DFT results

[DD-r²SCAN] HfSiO₄ [I4₁/amd, no. 141], Ti_Hf, lowest formation energy configuration for each q (remark: the supercell may bias an open shell's anisotropy; not checked against measurements): sensitivity of the defect formation energy to biaxial tensile strain in the (001) plane, charge state -2, electron chemical potential at the VBM = -102 meV/%, minimum ∂E_form/∂ε over orientations, uniaxial tension along [100] with lateral relaxation, charge state -2, Fermi level at E_v = -65 meV/%, upper limit over orientations of the formation energy vs. tensile strain slope, uniaxial stress along [100], charge -2, Fermi energy at the valence band edge = -32 meV/%
[DD-r²SCAN] bixbyite In₂O₃, Co_In, lowest formation energy configuration for each q (remark: the supercell may bias an open shell's anisotropy; not checked against measurements): lower bound over defect orientations of the formation energy change per unit tensile biaxial strain in the (001) plane, charge -1, Fermi level at VBM = 35 meV/%, largest (most positive) strain derivative of the formation energy among defect orientations, (001) biaxial tension, charge state -1, Fermi level at the valence band maximum = 38 meV/%, minimum ∂E_form/∂ε over orientations, uniaxial tension along [110] with lateral relaxation, charge state -1, Fermi level at E_v = 12 meV/%, upper limit over orientations of the formation energy vs. tensile strain slope, uniaxial stress along [110], charge -1, Fermi energy at the valence band edge = 16 meV/%
[DD-r²SCAN] MgO, Fe_Mg, lowest formation energy configuration for each q (remark: the supercell may bias an open shell's anisotropy; not checked against measurements): lower bound over defect orientations of the formation energy change per unit tensile biaxial strain in the (001) plane, defect charge 0 = -57 meV/%, biaxial strain coefficient of the defect formation energy ((001) plane, tensile positive), highest value over all orientations, charge state 0 = -22 meV/%, lowest slope of formation energy vs. tensile strain among defect orientations, uniaxial stress along [110], charge 0 = -27 meV/%, dE_f/dε for uniaxial stress ∥ [110] (ε > 0 in tension, q = 0, max. over orientations) = -10 meV/%
[r²SCAN] monoclinic HfO2 [P21/c], N on O's site next to interstitial Li, in its lowest form at each charge (remark: the pair may not be bound; the supercell may bias an open shell's anisotropy; not checked against measurements): sensitivity of the defect formation energy to biaxial tensile strain in the (001) plane, charge state +3, electron chemical potential at the VBM = -88 meV/%, strain sensitivity of the charged-state formation energy at the VBM, q = +3, uniaxial tensile stress along [100], signed per unit tensile strain = 23 meV/%
[r²SCAN] hexagonal La₂O₃ [P-3m1, no. 164], F_O, lowest formation energy configuration for each q (remark: unreliable, as a carrier is only weakly bound; not checked against measurements): sensitivity of the defect formation energy to biaxial tensile strain in the (001) plane, charge state -1, electron chemical potential at the VBM = -139 meV/%, minimum ∂E_form/∂ε over orientations, uniaxial tension along [100] with lateral relaxation, charge state -1, Fermi level at E_v = -28 meV/%, upper limit over orientations of the formation energy vs. tensile strain slope, uniaxial stress along [100], charge -1, Fermi energy at the valence band edge = -26 meV/%
[r²SCAN] fluorite CaF₂, Na_Ca, lowest formation energy configuration for each q (remark: the supercell may bias an open shell's anisotropy; not checked against measurements): lower bound over defect orientations of the formation energy change per unit tensile biaxial strain in the (001) plane, defect charge 0 = -71 meV/%, biaxial strain coefficient of the defect formation energy ((001) plane, tensile positive), highest value over all orientations, charge state 0 = 4 meV/%, lowest slope of formation energy vs. tensile strain among defect orientations, uniaxial stress along [110], charge 0 = -21 meV/%, dE_f/dε for uniaxial stress ∥ [110] (ε > 0 in tension, q = 0, max. over orientations) = 1 meV/%
[DD-r²SCAN] monoclinic Ga₂O₃, Re_Ga, lowest formation energy configuration for each q (remark: the supercell may bias an open shell's anisotropy; not checked against measurements): sensitivity of the defect formation energy to biaxial tensile strain in the (001) plane, charge state +2, electron chemical potential at the VBM = -50 meV/%, strain sensitivity of the charged-state formation energy at the VBM, q = +2, uniaxial tensile stress along [100], signed per unit tensile strain = 13 meV/%
[HSE] sinoite (Si₂N₂O), Ni_Si, lowest formation energy configuration for each q (remark: the spin is unsure; the supercell may bias an open shell's anisotropy; not checked against measurements): slope of the defect formation energy versus biaxial strain in the (001) plane (tensile positive) for charge state 0 = -115 meV/%, ∂E_form/∂ε for [100] uniaxial loading with free lateral relaxation, tensile strain positive, charge 0 = -63 meV/%
[DD-r²SCAN] alpha-quartz SiO2 [P3221], Sb on Si's site, in its lowest form at each charge (remark: the supercell may bias an open shell's anisotropy; not checked against measurements): slope of the defect formation energy versus biaxial strain in the (001) plane (tensile positive) for charge state 0 = -35 meV/%, lowest slope of formation energy vs. tensile strain among defect orientations, uniaxial stress along [100], charge 0 = -20 meV/%, dE_f/dε for uniaxial stress ∥ [100] (ε > 0 in tension, q = 0, max. over orientations) = -4 meV/%
[DD-r²SCAN] indium gallium zinc oxide [P2/m], Tc incorporated on the Ga sublattice, ordered-cation model, ground-state structure for each q (remark: the supercell may bias an open shell's anisotropy; not checked against measurements): sensitivity of the defect formation energy to biaxial tensile strain in the (001) plane, charge state +2, electron chemical potential at the VBM = 75 meV/%, strain sensitivity of the charged-state formation energy at the VBM, q = +2, uniaxial tensile stress along [100], signed per unit tensile strain = 2 meV/%
[DD-r²SCAN] alpha-quartz GeO2 [P3121], vacancy of Ge next to interstitial H, in its lowest form at each charge (remark: the supercell may bias an open shell's anisotropy; not checked against measurements): slope of the defect formation energy versus biaxial strain in the (001) plane (tensile positive) for charge state 0 = 89 meV/%, lowest slope of formation energy vs. tensile strain among defect orientations, uniaxial stress along [100], charge 0 = -13 meV/%, dE_f/dε for uniaxial stress ∥ [100] (ε > 0 in tension, q = 0, max. over orientations) = 118 meV/%
[r²SCAN] rutile SnO₂ [P4₂/mnm, no. 136], v_O, lowest formation energy configuration for each q (remark: the supercell may bias an open shell's anisotropy; not checked against measurements): sensitivity of the defect formation energy to biaxial tensile strain in the (001) plane, charge state +1, electron chemical potential at the VBM = -6 meV/%, strain sensitivity of the charged-state formation energy at the VBM, q = +1, uniaxial tensile stress along [100], signed per unit tensile strain = -1 meV/%